First-principles data

compound	symmetry	method	remark	electronic thermal conductivity by Wiedemann Franz at 300 K [W/(m K)]	bulk over shear modulus	longitudinal sound speed [km/s]	transverse sound speed [km/s]	mean sound speed [km/s]	Debye temperature [K]	minimum lattice thermal conductivity [W/(m K)]
ScRhPtIn	I-4m2, no. 119	DFT (r2SCAN)	metallic, and in good metals electrons carry most of the heat	85	2.23	4.82	2.55	2.85	331	0.84